Simulation summary

a-Al₂O₃ slab with 7.2 surface OH per nm², reaction [C4H10O3P]* + Ru(tmm)(CO)3 → [C4H10O3P]Ru(tmm)(CO)2* + CO (Ru(tmm)(CO)3 = tricarbonyl(trimethylenemethane)ruthenium) at a full inhibitor layer of butylphosphonic acid (bound by BuPO3H2 + OH* → PC4H10O3* + H2O; 5.4 per nm²), less one molecule per cell,, in-plane cell area 1.11 nm², pressure of the gas 10 Pa
functional: transition-state theory on r2SCAN+rVV10
remark: not checked against measurements; one patch of a glass that a learned potential made; the reference layer relaxed to a lower form; the slab has a lower form; with estimated vibrations
base-10 logarithm of the per-site net rate in s⁻¹ at 150 °C, assuming no competing reactions: -15.3
base-10 logarithm of the per-site net rate in s⁻¹ at 250 °C, assuming no competing reactions: -12.7
base-10 logarithm of the per-site net rate in s⁻¹ at 350 °C, assuming no competing reactions: -10.9

(111) face of TiN with a full O adlayer, one-third H-capped, occupying the positions of the missing next N layer, surface Ti atom (bonded to 3 O, and to O of the adsorbate; 0.6 Å above the adsorbate-free surface's top heavy atom) beside reacted O3 (split into O (on Ti) and O2 (on Ti)), surface coverage 1.08 nm⁻²
functional: r2SCAN ΔSCF on r2SCAN+rVV10 geometries
remark: its lab check passed, but had no case like this; an idealized termination; other products may be lower
titanium 2p3/2 core-electron binding energy shift (ΔCEBE) from the same level in the substrate: 1.42 eV
Ti 2p3/2 core-level shift excluding final-state screening, relative to the same line of the substrate: 0.99 eV
final-state (screening) contribution to the Ti 2p3/2 binding energy shift from the substrate line: 0.43 eV